| compound | symmetry | case | theory | remark | result |
|---|---|---|---|---|---|
| NbPt2 | I4/mmm, No. 139 | (110) facet, 11.9 Å film | rVV10 | - | mean density of states in a window of roughly ±0.2 eV centred on EF 0.576 states/eV per atom |
| MnFe2Co8Ni | Cmm2, No. 35 | (010) facet, 15.7 Å film | r²SCAN | - | mean density of states in a window of roughly ±0.2 eV centred on EF 0.751 states/eV per atom; spin polarization near the Fermi level -65.49 %; maximum spin magnetic moment on a single atom 3.338 Bohr magnetons |
| AgCuAl3 | P-3m1, No. 164 | (10-10) facet, 11.0 Å film | HSE | doubtful | mean density of states in a window of roughly ±0.2 eV centred on EF 0.315 states/eV per atom |
| MgCe2Cu2 | P4/mbm, No. 127 | - | r²SCAN | - | mean density of states in a window of roughly ±0.2 eV centred on EF 1.226 states/eV per atom; spin polarization near the Fermi level 32.87 %; maximum spin magnetic moment on a single atom 0.954 Bohr magnetons |
| Cu6Zn | R-3, No. 148 | - | DFT-LDA | - | mean density of states in a window of roughly ±0.2 eV centred on EF 0.269 states/eV per atom |
| TiTaMoIr | F-43m, No. 216 | (110) facet, 4.4 Å film | GGA-PBEsol | - | mean density of states in a window of roughly ±0.2 eV centred on EF 0.871 states/eV per atom |
| SrRuFeGe2 | I-4m2 | (100) surface, 8.2 Å film | HSE | - | mean density of states in a window of roughly ±0.2 eV centred on EF 0.343 states/eV per atom; spin polarization near the Fermi level 4.43 %; maximum spin magnetic moment on a single atom 3.016 Bohr magnetons |
| YFe6Si6 | P6/mmm | (10-11) surface, 7.4 Å film | r2SCAN+rVV10 | - | mean density of states in a window of roughly ±0.2 eV centred on EF 0.517 states/eV per atom; spin polarization near the Fermi level -12.88 %; maximum spin magnetic moment on a single atom 2.654 Bohr magnetons |
| HfPt2 | - | (101) film, about 13 Å thick ({301} on the underlying tetragonal axes), with Pd for the outermost Pt | optB86b-vdW | - | mean density of states in a window of roughly ±0.2 eV centred on EF 0.424 states/eV per atom |
| BaIrIn2 | Cmcm, No. 63 | (110) facet, 4.1 Å film | r²SCAN | - | mean density of states in a window of roughly ±0.2 eV centred on EF 0.447 states/eV per atom |
| Ti6Bi2P | - | (10-10) film, about 12 Å thick (on the ordered crystal's own axes) | DFT-LDA | doubtful: the average over energy may be far from the value at the Fermi level itself, and can even change the other way | mean density of states in a window of roughly ±0.2 eV centred on EF 0.876 states/eV per atom |
| BaAg3Sb2 | C2/m, No. 12 | (110) facet, 13.2 Å film | HSE | - | mean density of states in a window of roughly ±0.2 eV centred on EF 0.120 states/eV per atom |
| Co4PdNi | Amm2, No. 38 | (110) facet, 6.4 Å film | AM05 | - | mean density of states in a window of roughly ±0.2 eV centred on EF 1.185 states/eV per atom; spin polarization near the Fermi level -70.69 %; maximum spin magnetic moment on a single atom 1.900 Bohr magnetons |
| MgLaPdAg | R3m, No. 160 | (11-20) facet, 9.3 Å film | HSE | - | mean density of states in a window of roughly ±0.2 eV centred on EF 0.427 states/eV per atom |
| Ti2Co2In | P4/mbm, No. 127 | - | r²SCAN | - | mean density of states in a window of roughly ±0.2 eV centred on EF 0.738 states/eV per atom |
| SnGe2 | I4_1/amd, No. 141 | - | r2SCAN+SOC | - | mean density of states in a window of roughly ±0.2 eV centred on EF 0.044 states/eV per atom |